## rhombohedral LaTlI(0001) surface (R-3m)
r2SCAN+rVV10 results
γ_surf: 0.10 J m-2

## 1T-GeTe2(11-20) surface
r2SCAN+rVV10 results
γ_surf: 0.14 J m-2

## hexagonal TlMgEr(30-31) surface (P-62m)
r²SCAN results
γ_surf: 1.17 J m-2

## rhombohedral Rh3Ti4(21-30) surface (R-3)
r²SCAN results
γ_surf: 2.04 J m-2

## rhombohedral GaCdSbS(01-15) surface (R3m)
r2SCAN+rVV10 results
remark: may be polar
γ_surf: 0.77 J m-2

## HgCd2Te3 (Cc), (33-1) surface
r2SCAN+rVV10 results
γ_surf: 0.33 J m-2

## triclinic InSeO4H(001) surface (P-1)
r²SCAN results
γ_surf: 0.30 J m-2

## tetragonal BeCd3Te4(110) surface (I-42m)
r2SCAN+rVV10 results
γ_surf: 0.41 J m-2

## Ba2ZnGe2O7 (P-421m), (001) surface
r²SCAN results
γ_surf: 0.92 J m-2

## orthorhombic Lu2SrO4(001) surface (Cmcm)
r²SCAN results
γ_surf: 1.25 J m-2

## orthorhombic VPaO5(110) surface (Pbcm)
r2SCAN+rVV10 results
γ_surf: 1.15 J m-2

## trigonal Al2CS(0001) surface (P-3m1)
r²SCAN results
γ_surf: 0.03 J m-2

## orthorhombic Ni3Hf2As3(100) surface (Pnma), without spin polarization
r²SCAN results
γ_surf: 1.55 J m-2

## orthorhombic Cd2MgS3(010) surface (Cmc21)
r2SCAN+rVV10 results
γ_surf: 0.60 J m-2

## Li4Ba3Bi4 (Immm), (110) surface
r2SCAN+rVV10 results
γ_surf: 0.63 J m-2

## ScTi4N5 (I4/m), (001) surface
r²SCAN results
γ_surf: 1.44 J m-2

## tetragonal SnIn2ZnSr(110) surface (I4mm)
r²SCAN results
γ_surf: 0.53 J m-2

## rhombohedral HfSr4O6(10-11) surface (R-3c)
r²SCAN results
γ_surf: 1.04 J m-2

## tetragonal Ir3Fe13(101) surface (P4/mmm)
r²SCAN results
γ_surf: 2.53 J m-2

## AgGaSeS (Cc), (11-1) surface
r2SCAN+rVV10 results
γ_surf: 0.54 J m-2

## trigonal Hf6CN2(10-10) surface (P-31m)
r²SCAN results
γ_surf: 2.26 J m-2

## orthorhombic Bi2Te3(100) surface (Pnma)
r2SCAN+rVV10 results
γ_surf: 0.20 J m-2

## orthorhombic BiLiO3(021) surface (Pccn)
r²SCAN results
remark: may be polar
γ_surf: 1.04 J m-2

## tetragonal HgTm2(103) surface (I4/mmm)
r2SCAN+rVV10 results
γ_surf: 1.21 J m-2

## CoBe2 (Cmcm), (041) surface, no spin
r²SCAN results
γ_surf: 2.62 J m-2

## orthorhombic Ag2Se3(131) surface (Fdd2)
r2SCAN+rVV10 results
remark: perhaps lowered by a distortion
γ_surf: 0.38 J m-2

## Ti6ON2 (P42/mnm), (001) surface
r²SCAN results
γ_surf: 2.55 J m-2

## VFe2AlB4 (Pmmm), (111) surface
r²SCAN results
γ_surf: 2.32 J m-2

## Cu2BeSnTe4 (I-4), (123) surface
r2SCAN+rVV10 results
remark: may be polar
γ_surf: 0.56 J m-2

## orthorhombic ZrHf2N4(130) surface (Cmcm)
r2SCAN+rVV10 results
γ_surf: 2.04 J m-2

## orthorhombic Al2PbO4(011) surface (Ama2)
r²SCAN results
γ_surf: 1.22 J m-2

## triclinic HgAg2GeTe3S(001) surface (P1)
r²SCAN results
remark: may be polar
γ_surf: 0.28 J m-2